First-principles data

We ran PBEsol ΔSCF on r2SCAN+rVV10 geometries on a surface Hf atom (bonded to 5 O, and to Cl of the adsorbate; 0.9 Å below the adsorbate-free surface's top heavy atom; one of 2 alike) beside the adsorbed product of the step HfCl3* → HfCl2* + Cl* (earlier: HfCl4 dissociates at its bond to Cl) on bare, unpassivated (-111) surface of the monoclinic polymorph of HfO2 (coverage 0.76 per nm²) (remark: its lab check passed, but had no case like this; its calibration, in a metal, may not carry over; the product may have lower forms; less sure for a transition metal in a compound) and found that its Hf 4f7/2 core-level binding energy (CLBE, from the surface's pre-adsorption vacuum level, aligned to one measured peak) is 21.35 eV.